compound; symmetry; theory; enthalpy of formation [eV per atom]
BAl3Sb2As2; #38; GGA-PBE; -0.03
Pb2ZrRuO6; #123; GGA-PBE; -1.65